First-principles data

At the vdW-DF2 level, Bi2Yb4O (No. 139) (remark: 4f levels left out) shows a calculated band gap of 0.71 eV.